First-principles data

With PBE0-D3(BJ), we obtain for the gas-phase reaction SeH(OMe) → SeH + OMe a length of the Se-O bond to the dissociating ligand before dissociation of 1.793 Å, a Σ(Wiberg-Mayer bond orders) to the leaving ligand of 0.89, a relaxed bond force constant k_relaxed for the bond that dissociates of 348 N/m, a Bader fragment charge of the leaving ligand before dissociation of -0.47 e and an electronic bond dissociation energy without fragment relaxation of 231 kJ/mol.
Calculations on the gas-phase reaction SeCl(OSiMe3) → SeCl + OSiMe3 with PBE0-D3(BJ) yield a length of the Se-O bond to the dissociating ligand before dissociation of 1.762 Å, a Σ(Wiberg-Mayer bond orders) to the leaving ligand of 0.92, a relaxed bond force constant k_relaxed for the bond that dissociates of 383 N/m, a Bader fragment charge of the leaving ligand before dissociation of -0.45 e and an electronic bond dissociation energy without fragment relaxation of 290 kJ/mol.
Calculations on the gas-phase reaction SeCl(OMe) → SeCl + OMe with PBE0-D3(BJ) yield a length of the Se-O bond to the dissociating ligand before dissociation of 1.763 Å, a Σ(Wiberg-Mayer bond orders) to the leaving ligand of 0.93, a relaxed bond force constant k_relaxed for the bond that dissociates of 376 N/m, a Bader fragment charge of the leaving ligand before dissociation of -0.45 e and an electronic bond dissociation energy without fragment relaxation of 248 kJ/mol.
Calculations on the gas-phase reaction SeCl(OH) → SeCl + OH with PBE0-D3(BJ) yield a length of the Se-O bond to the dissociating ligand before dissociation of 1.773 Å, a Σ(Wiberg-Mayer bond orders) to the leaving ligand of 0.93, a relaxed bond force constant k_relaxed for the bond that dissociates of 382 N/m, a Bader fragment charge of the leaving ligand before dissociation of -0.46 e and an electronic bond dissociation energy without fragment relaxation of 288 kJ/mol.